formula	system	theory	remark	mean energy of the minority-spin Pb s level in the conduction band (above the valence band edge) [eV]	bottom of the minority-spin Pb s level in the conduction band (above the valence band edge) [eV]	top of the minority-spin Pb s level in the conduction band (above the valence band edge) [eV]	filling of the minority-spin Pb s level in the conduction band [%]	share on Pb of the minority-spin Pb s level in the conduction band [%]
InGaZnO4 (R3m) with Pb on 11.1% of the In sites (1.4×10²¹ cm⁻³)	crystal with Ga and Zn in separate layers, periodic array of neutral dopants, at the undoped r2SCAN lattice, no spin-orbit coupling	r²SCAN	not checked against measurements; its carriers are neither clearly free nor bound	1.93	1.76	2.04	0.0	32